{"formula": "regular O atom near the interface of Al2O3 on As-terminated In0.5Ga0.5As(001)", "case": "1.5 Å into the amorphous Al2O3 from interface 1, the upper As-terminated (001) face of In0.5Ga0.5As against Al2O3, total charge +1, reaction: H in a bond of the channel → H on the interface's O", "xc": "DFT (r2SCAN)", "remark": "one path at one site in one model; an end point may not be fully relaxed; more than one step, with one saddle converged; not checked against measurements", "reverse reaction barrier [eV]": 0.88}